Task: estimate the G0W0@ωB97X-D3(BJ)//ωB97X-D3(BJ) result for gaseous SeCl(NiPr2) (name: chloro(diisopropylamido)selenium) (remark: not checked against measurements).
Answer: binding energy of occupied level 21 counted down from the HOMO, degenerate levels counted once 28.7 eV

Q: What does harmonic transition-state theory on r²SCAN+rVV10//rev-vdW-DF2 give for the surface dissociation step SiCl3F* + * → SiCl3* + F* on Co/Si-terminated CoSi2(110) (remark: the same calculation in rev-vdW-DF2 missed its lab check on barriers; the path may rise further; only an estimate, as no saddle converged)?
A: The log10 of the forward rate coefficient in s⁻¹ at 200 °C is 4.6, the log10 of the forward rate coefficient in s⁻¹ at 300 °C is 5.9, the log10 of the forward rate coefficient in s⁻¹ at 400 °C is 6.8, the log10(k_rev/s⁻¹) at 300 °C, per site at unit coverages is 0.3 and the log₁₀ of the surface reaction probability per collision from the gas phase at 300 °C is -6.3.

Task: estimate the r²SCAN-D4/SMD//B3LYP-D4 result for the aqueous cleavage of the Si-N bond of Si(OH)2F-NHSiH3 (a cluster model of silicon nitride) by water (helped by NH3) (3 further explicit waters, etchant at 1 mol/L, associative path) (remark: this method missed its lab check; ωB97M-V's Si-N barriers are far below those from measured etch rates).
Answer: ΔG‡ at 25 °C (maximum rise in G from the reactants or any prior minimum) 34.5 kJ mol⁻¹ and decadic logarithm of the Eyring–Polanyi rate per bond in s⁻¹ at 25 °C with etchant at 1 mol dm⁻³ 6.7

Q: What does r²SCAN give for a Ga atom (neighbours O at 1.82, 1.86 and 1.93 Å; H at 1.56 Å; nearest metal Zn at 2.84 Å; 1.56 Å from the defect) at an O vacancy holding one H (charge -1; as H on metal; the missing O was bonded to 1 In, 1 Ga and 1 Zn; nearest metals Ga at 1.8 Å, Zn at 2.5 Å, In at 2.6 Å, Zn at 3.0 Å and In at 3.5 Å) in amorphous InGaZnO_x (In/Ga/Zn molar ratio 4/2/3) (remark: not checked against measurements; a learned potential made the glass; it may ionize in a larger cell; metals trap two of the electrons, and in HSE06 such forms are almost never as stable as charge +1; without the cell's charged background, about 0.2 eV higher per unit of positive charge; with the core hole its sign may differ)?
A: The initial-state ΔBE(Ga 1s) vs. the Ga mean in the defect-free film is 0.45 eV and the initial-state gallium 1s core-electron binding energy minus that of the same atom without the defect is 0.46 eV.

Task: estimate the r²SCAN result for a Ga atom (bonded to 4 O at 1.79 to 1.92 Å) in amorphous InGaZnO_x (In/Ga/Zn molar ratio 1/3/6) (pristine, quenched model 8) (remark: such values missed their lab check; a learned potential made the glass).
Answer: C_Q (e²qQ/h) of ⁷¹Ga 15.9 MHz and quadrupolar asymmetry parameter η_Q 0.40

Task: estimate the HSE06 on r²SCAN geometries result for an O atom (bonded to 4 Zn; 2.61 Å from the defect) at an O vacancy with one H 2.3 Å away (charge +1; as H on metal; the missing O was bonded to 1 In, 1 Ga and 2 Zn; the metals nearest to the vacant site are Ga at 2.0 Å, Zn at 2.2 Å, Zn at 2.4 Å, In at 3.0 Å and Ga at 3.1 Å) in amorphous InGaZnO4 (a-InGaZnO4) (remark: such values missed their lab check; a learned potential made the glass; the sign means little, as η is near 1).
Answer: ¹⁷O C_Q 1.67 MHz

Task: estimate the binary-encounter-Bethe (BEB) theory on G0W0 levels//ωB97X-D3(BJ) result for gaseous GeCl2(thf) (name: dichloro(tetrahydrofuran)germanium) (remark: this method missed its lab check).
Answer: peak total electron-impact ionisation cross-section 23.2 Å²

Task: estimate the HSE06 result for a F substitutional on O paired with a Zn substitutional on Sn in cassiterite (SnO2) (charge 0, spin 1/2, about Cs symmetry, nucleus: Sn with 6 O at 2.01 to 2.14 Å, 2.14 Å from the atom with the most spin).
Answer: N↑ − N↓ in the atom's Voronoi cell -0.006 electrons, s-orbital spin population in the atom's PAW sphere -0.004 electrons, net p-electron spin within the atom's projector augmented-wave sphere -0.007 electrons, N_d↑ − N_d↓ in the atom's PAW sphere -0.002 electrons and f-projected spin magnetization within the atom's PAW sphere 0.001 electrons

Q: What does LC-ωPBE-D3(BJ)/SMD//B3LYP-D4 give for the aqueous oxidation of the Si-Si bond of SiH3-SiH3 (a cluster model of silicon) by H2O2 with H3O⁺ (+3 explicit H2O, [preassociated etchant] = 1 M, one-step oxidation) (remark: this method missed its lab check)?
A: The relative Gibbs energy of the TS referenced to separated reactants (2 Si-O bonds formed, Si-Si bond broken, O-O bond broken, 2 H transferred, 25 °C) is 149.0 kJ mol⁻¹.

Q: What does collision theory for hard spheres 5 Å across give for the gas-phase ligand exchange Cu(iPr-amd) + Al(N(CH3)2)3 → Cu(N(CH3)2) + Al(N(CH3)2)2(iPr-amd) (iPr-amd: N,N'-diisopropylacetamidinate) (remark: not checked against measurements; no saddle was found, and the real rate may be far lower; one step's saddle wasn't found in DFT; the pair may be trapped as a complex)?
A: The log10 rate constant (upper bound, cm3 molecule-1 s-1, 100 °C, high-P limit) is -9.6, the log10 rate constant (upper bound, cm3 molecule-1 s-1, 200 °C, high-P limit) is -9.6, the log10 rate constant (upper bound, cm3 molecule-1 s-1, 300 °C, high-P limit) is -9.5 and the log10 rate constant (upper bound, cm3 molecule-1 s-1, 400 °C, high-P limit) is -9.5.

Task: estimate the LDA on r²SCAN+rVV10 geometries result for an MFM capacitor at V = 0 (film: Pca21 Hf0.5Zr0.5O2 (001), both electrodes: W (110)) (8 cation planes thick, ordered alloy, bcc W strained to fit the film, abrupt single-domain model, polarization counted from cubic fluorite, with Pt in place of the metal of the electrode's first plane at its top interface, at the bottom electrode) (remark: the same calculation in r2SCAN+rVV10 missed its lab check; an electrode reconstructed; includes any change in the interface's bonding).
Answer: ΔΦ_B for electrons (P away from electrode − P toward electrode) -0.29 eV

Task: estimate the r²SCAN result for Ge diffusion by exchange with a vacancy in RuTi (#221) (substitutional on the Ti site, paired with V_Ti) (remark: this method missed its lab check; an upper bound).
Answer: E_a for diffusion at constant c_v 2.68 eV

Q: What does HSE06 give for a Hf substitutional on Al paired with a Hf substitutional on Al in wurtzite AlN (charge 0, spin 1, about Cs symmetry, nucleus: Al with 4 N at 1.88 to 1.89 Å, 3.27 Å from the atom with the most spin, mean of 2 alike) (remark: the ground state is unsure)?
A: The ²⁷Al C_Q is 1.67 MHz, the electric field gradient asymmetry parameter is 0.44, the N↑ − N↓ in the atom's Voronoi cell is 0.008 electrons, the s-orbital spin population in the atom's PAW sphere is 0.002 electrons, the net p-electron spin within the atom's projector augmented-wave sphere is 0.003 electrons and the N_d↑ − N_d↓ in the atom's PAW sphere is 0.001 electrons.

Task: estimate the RPBE result for migration of fluorine in the plane of the coincidence interface between Rh(111) and the N-terminated (111) face of TiN (16:13 supercell match, relative rotation 13.9°, with the strain (-0.4% and -0.4%) applied to TiN) (remark: the same calculation in r2SCAN missed its lab check; an idealized interface; metastable, as the host can rebuild around the defect; some host atoms leave their sites in the lowest form).
Answer: interstitial F migration energy along [-101] 0.94 eV and interstitial F migration energy along [1-21] 0.94 eV

Q: What does LAK ΔSCF on r²SCAN geometries give for an O atom (neighbours Zn at 2.04 Å (which has 5 O), Zn at 2.04 Å (5 O), In at 2.11 Å (5 O), In at 2.13 Å (6 O)) in amorphous InGaZnO_x (In/Ga/Zn molar ratio 2/1/2) (pristine, quenched model 5) (remark: not checked against measurements; a learned potential made the glass)?
A: The O 1s chemical shift in binding energy, referenced to the average of all O sites in the defect-free film is -0.12 eV.

Q: What does r²SCAN give for interstitial Au in Ga7AlAs8 (F-43m) (an ordered alloy)?
A: The nearest-neighbour Au–Ga distance, charge state +1 is 2.44 Å and the nearest-neighbour Au–As distance, charge state -1 is 2.39 Å.

Task: estimate the HSE06 result for an Au substitutional on In in wurtzite InN (#186) (chemical potentials referenced to the elemental phases) (remark: an unsure finite-size correction; not checked against measurements).
Answer: formation energy with the Fermi level at midgap 4.28 eV, defect charge state q (E_F at midgap) 2 e and charge-state +2 formation energy (E_F at the VB maximum) 3.60 eV

Task: estimate the r²SCAN on r²SCAN+rVV10 geometries result for a Si atom (bonded to 4 H, and to O of the surface) of intact adsorbed SiH4 on pristine (-111) facet of m-ZrO2 (at a coverage of 0.75/nm²) (remark: at best metastable, as a reacted form is lower).
Answer: atoms-in-molecules (AIM) charge on Si in the ground state 2.78 e, atoms-in-molecules (AIM) charge on Si with the core vacancy present and its charge counted 2.06 e and extra electrons in the adsorbate's Bader volumes with the core hole relative to the ground state (overestimate of charge transfer) 0.40

Q: What does RPBE//rev-vdW-DF2 give for the reaction AlH3(N(CH3)3)* → AlH2(N(CH3)3)* + H* on Al/Ir-terminated IrAl(110) precovered with 6.8 Cl per nm² (cell cross-section 1.02 nm^2) (remark: it may split as it lands; the saddle has no imaginary mode on a rigid slab)?
A: The E_a from the adsorbed reactant is 0.07 eV.

Task: estimate the result of a mean-field microkinetic model on rev-vdW-DF2 (worse than guessing on published processes) for thermal ALD of W on W(110) from W(C6H6)2, then HCOOH (doses: 10 Pa for 2 s then 100 Pa for 10 s, with 5 s purges) (remark: this model missed its lab check; the model has no sink for the precursor's carbon, so any that stays limits growth; saturation is unsure, as dense layers rebuild the surface; no growth of W, with solid W17O47 favoured; that may be false, as this functional puts deposition too far uphill).
Answer: net growth per cycle of tungsten at a deposition temperature of 200 °C 0.027 atoms/nm²

Task: estimate the harmonic transition-state theory on optB88-vdW//rev-vdW-DF2 result for the reaction Mo((CH3)3CN)2(N(CH3)2)2* → Mo((CH3)3CN)2(CH3NCH2)(N(CH3)2)* + H* on Si-terminated tetragonal MoSi2(112) precovered with 19.4 Mo per nm² (cell cross-section 1.65 nm^2) (remark: the same calculation in rev-vdW-DF2 missed its lab check on clean surfaces' barriers; only an estimate, as no saddle converged; may be too fast, as any rise to the separated fragments isn't counted).
Answer: log₁₀ of the surface reaction probability per collision from the gas phase at 300 °C 0.0

Task: estimate the r²SCAN result for a C substitutional on O paired with a Si substitutional on Hf in ferroelectric orthorhombic HfO2 (charge +4, at a 4-fold site of O, C1 symmetry, local vibrational mode: the 2nd highest of 5, mainly a stretch of O-C) (remark: its lab check passed, but had no case like this).
Answer: harmonic isotopic shift Δν relative to ¹²C on ¹³C labeling of the defect's C atom -35.9 1/cm and harmonic wavenumber shift Δν for ¹⁸O-for-¹⁶O substitution at one oxygen atom 1.28 Å from the defect's carbon -25.2 1/cm

Q: What does r²SCAN+rVV10 give for the etch step *OH + *OH → *O + H2O(g) (H2O forming from OH and a neighbouring OH; once the site has reacted with 2 HCl) on In2O3(111) (bixbyite, Ia-3, clean surface) (supercell cross-section 1.78 nm²) (remark: not checked against measurements; a better way to the gas may need less; the initial surface may have a lower form)?
A: The effective activation energy E_a,eff (largest rise from any state to any subsequent state, desorption included) is 2.86 eV.

Task: estimate the RPBE + harmonic transition-state theory on rescaled r²SCAN geometries and vibrations result for Cl migration by the interstitial mechanism in TiAlN2 (I41/amd) (at rest Cl takes a site of N and pushes that atom out, in the fastest direction, within the (001) plane, under 1 bar each of HCl and H2, as if the solution stayed dilute and no compound formed) (remark: not checked against measurements; the small cell strains the interstitial, raising its energy; the small cell strains the saddle, raising its energy; a lower path may have been missed).
Answer: common logarithm of the permeability coefficient in atoms per metre per second at 100 °C -137.6, common logarithm of the permeability coefficient in atoms per metre per second at 400 °C -68.9 and common logarithm of the permeability coefficient in atoms per metre per second at 800 °C -37.0

Q: What does ωB97M-V//ωB97X-D3(BJ) give for the gas-phase dissociation LaCl2(NiPr2)⁺ → LaCl(NiPr2)⁺ + Cl (remark: not checked against measurements)?
A: The D(0 K) is 2.98 eV.

Q: What does ωB97M-V//r²SCAN+rVV10 give for the etch reaction ScF3(s) + Hacnac(g) → ScF2(acnac)(g) + HF(g) (acnac = 4-iminopent-2-en-2-olate) of bulk solid ScF3 (Pm-3m) (remark: only r2SCAN+rVV10 has a lab check's verdict)?
A: The overall reaction energy, normalised to the number of atoms removed is 3.14 eV.

Task: estimate the r²SCAN+rVV10 result for the band of the Si-N stretch of NH2 bonded to Si (mixed with the motion of the slab's own bonds; the higher in wavenumber of 2 such; 2 modes per cell) at the reacting site before the step N-H* + N-Hf(NH2)3* → (N)2Hf(NH2)2* + NH3 (earlier: HfCl4 binds at N-H and loses Cl as HCl, then NH3 replaces the grafted group's Cl with NH2, releasing HCl (three times)) on β-Si3N4(0001) with 6.0 NH2 and 6.0 NH per nm² (1.5 nm² cell) (remark: such values missed their lab check in r2SCAN+rVV10; less sure, as it couples to atoms that were held).
Answer: intensity-weighted harmonic frequency ΣI_iω_i/ΣI_i 859 1/cm

Q: What does r²SCAN+rVV10 give for the reaction Al(NH2)2* + F* + NH3(g) → Al(NH2)3* + HF(g) at a top Al atom (originally bonded to 3 O and 3 F) on fluorinated α-Al2O3(0001) with 15.3×10¹⁴ F/cm² (1.37 nm^2 surface supercell) (remark: not checked against measurements; a state may be metastable)?
A: The reaction energy for uptake of the ligand is 1.07 eV.

Q: What does ωB97M-V//r²SCAN+rVV10 give for the reaction O-Zr(NEtMe)3* + H2O → O-Zr(NEtMe)2(OH)* + HNEtMe (co-reactant's ligand exchange; following O-H* + Zr(NEtMe)4 → O-Zr(NEtMe)3* + HNEtMe; the grafted Zr is bonded to one O and one OH of the surface) on hydroxylated hexagonal La2O3(0001) (10.0 OH nm⁻²) (periodic surface cell, 1.20 nm²) (remark: r2SCAN+rVV10 missed its lab check on barriers; a higher saddle may lie on the way; the barrier may be largely the molecule's release from another site; the saddle covers only a later part of the step; the saddle covers only part of the step)?
A: The ΔE‡_rev (adsorbed products) is 0.71 eV.

Q: What does r²SCAN+rVV10 give for the band of the N-C stretch of CH3 bonded to N (one mode per cell) at the reacting site after the step O-HfCl3* + MeNH2 → O-HfCl2(NHMe)* + HCl (earlier: HfCl4 binds at O-H and loses Cl as HCl) on α-cristobalite SiO2(101) slab bearing 4.9 single silanols (≡Si-OH) per square nanometer of surface (supercell cross-section 1.6 nm²) (remark: such values missed their lab check in r2SCAN+rVV10; the product may have lower forms)?
A: The vibrational frequency in the harmonic approximation is 1084 1/cm.

Task: estimate the HSE06 result for Pt at a substitutional site paired with Sn at a substitutional site in diamond cubic Si (charge +1, spin 1/2, about Cs symmetry, nucleus: Si with 4 Si at 2.35 to 2.36 Å, 3.77 Å from the atom with the most spin) (remark: the isotropic part lacks core polarization).
Answer: weakest principal silicon-29 hyperfine coupling -7.38 MHz, ²⁹Si hyperfine parameter A_2 (principal values ordered by magnitude) -7.62 MHz and ²⁹Si A-tensor eigenvalue of greatest magnitude -16.0 MHz

Q: What does r²SCAN+rVV10 give for a top Ag atom (originally bonded to 4 Cl) carrying 1 HCOO (the surface has 1 Cl fewer) on AgCl(100) (1.81 nm² cell) (remark: the whole slab distorted, so it may not be the real surface)?
A: The QTAIM charge of the Ag atom is 0.58 e, the total Bader charge on the ligands is -0.68 e, the Δz of the Ag atom (positive outward) is -0.01 Å, the shortest Ag-surface bond distance, d_min is 2.51 Å and the number of remaining Ag–surface bonds is 3.